{"formula": "MnRh2In", "sg": "P4/mmm", "case": "under biaxial strain of +1% in the (001) plane", "xc": "optB86b-vdW", "average volume per atom [Å³ per atom]": 15.2}
{"formula": "WRh2Al", "sg": "P4/mmm", "case": "under biaxial strain of -2% in the (100) plane", "xc": "DFT (PBEsol)", "average volume per atom [Å³ per atom]": 13.5}
{"formula": "MgZnLa2Sn2", "sg": "Immm", "xc": "PET-MAD-S 1.6 (machine-learned potential)", "average volume per atom [Å³ per atom]": 27.6}
{"formula": "ordered Sb0.5P3.5GaAl2", "sg": "Imm2", "xc": "PET-OMAD-S (machine-learned potential)", "average volume per atom [Å³ per atom]": 21.5}